HSE06 hybrid DFT predicts that ScTi2As (space group Cmcm) has a magnetic moment of 0.44 μB/atom.

GW (G0W0 from HSE06) gives C4H4Cl2 (space group P-1) (pressure: 3 GPa) a calculated bandgap of 4.87 eV.

PET-OMat-S (machine-learned potential) gives Sr2FeCrSe6 (space group Fm-3m) a volume per atom of 24.1 Å3/atom.

r2SCAN meta-GGA predicts that Ta3B2 (space group P4/mbm) (ε_biax = -3% in the (110) plane) has a lattice constant a of 6.160 Å, a lattice parameter c of 3.194 Å, a density of 15.49 g/cc, a mean NN distance of 2.214 Å, a shortest B nearest-neighbour distance of 1.837 Å and a maximum first-shell bond length around boron of 1.938 Å. Measurements on unstrained Ta3B2 (P4/mbm) find a density of 15 g/cm³ (X-ray). Measurements on unstrained Ta3B2 (U3Si2 type, P4/mbm) find a = 6.184 Å.

r2SCAN meta-GGA gives Pd3Cu3Au2 (space group Cmmm) (ε_biax = +1% in the (001) plane) an electronic density of states near the Fermi level (within about 0.2 eV) of 0.407 states/eV per atom, a strain energy of 1.312 meV/atom and a mean biaxial stress (tension positive) of 1.239 GPa.

HSE06 hybrid DFT predicts that CdPb2ZnO4 (space group Imm2) (pressure: 5 GPa) has an electron effective mass m* of 0.24 mₑ.

r2SCAN meta-GGA predicts that Al7N3Sb2As2 (space group P1) has a density of 4.236 g/cc, a mean NN distance of 2.137 Å, a lattice constant a of 6.322 Å, a unit-cell parameter b of 6.360 Å, a lattice parameter c of 6.362 Å and an average distance from the Al site to the atoms in its nearest-neighbour shell of 2.101 Å.

rev-vdW-DF2 gives ZrPdAuIn (space group F-43m) an electronic density of states near the Fermi level (within about 0.2 eV) of 0.445 states/eV per atom and a mean magnitude of the group velocity on the Fermi surface of 5.799 10⁵ m/s.

rev-vdW-DF2 predicts that SrCaPd2Sn4Si2 (space group C2) has an electronic density of states near the Fermi level (within about 0.2 eV) of 0.373 states/eV per atom.

DFT-LDA gives PdTe2Br6 (space group P-1) (at 8 GPa) a harmonic mean of the directional hole effective masses of 0.587 mₑ.

rev-vdW-DF2 gives In3B2AsSb4 (space group Imm2) (remark: doubtful: it includes the strain energy of another functional's geometry) a formation energy from the elements of 0.31 eV/atom.

HSE12s predicts that Ir3Si2 (space group P-3m1) has a calculated bandgap of 0.00 eV.

r2SCAN meta-GGA predicts that NbAu2 (space group P6/mmm) (+3% (0001) biaxial strain, out-of-plane dimension fixed) has an electronic density of states near the Fermi level (within about 0.2 eV) of 0.307 states/eV per atom, a strain energy of 41.06 meV/atom and a mean biaxial stress (tension positive) of 11.87 GPa.

r2SCAN meta-GGA predicts that Pd2Zn3 (space group P-3m1) has a formation energy from the elements of -0.38 eV/atom.

PET-MAD-S 1.6 (machine-learned potential) predicts that YGe3 (space group Cmcm) has a Voigt–Reuss–Hill shear modulus of 52.04 GPa, a Young's modulus E in the Hill approximation of 127.3 GPa, a Poisson's ratio (Voigt–Reuss–Hill average) of 0.223, a speed of sound (longitudinal, polycrystalline) of 4.862 km/s, a transverse wave speed c_T in a polycrystalline solid of 2.903 km/s and a Debye temperature from elastic wave velocities of 348.8 K.

MACE-MPA-0 (machine-learned potential) predicts that Sc3Hf2ZrRu3Ir3 (space group Imm2) (-2.25% (010) biaxial strain, out-of-plane dimension fixed) has a strain energy of 23.82 meV/atom and a mean biaxial stress (tension positive) of -10.60 GPa.